Q: What does r2SCAN+rVV10 give for the reaction O-H* + O-Mg(C5H5)* → (O)2Mg* + CpH (later ligand exchange; following O-H* + MgCp2 → O-Mg(C5H5)* + CpH; the grafted Mg is bonded to one O and one OH of the surface) on amorphous SiO2 with 4.1 OH/nm² (slab model with a 1.45 nm² lateral cell) (remark: this method missed its lab check on barriers; one patch of a glass that a learned potential made)?
A: The activation energy barrier (Ea) is 0.59 eV, the reverse reaction barrier relative to the adsorbed product state is 0.40 eV and the overall activation energy, largest rise from any state to a later one, with desorption included is 1.54 eV.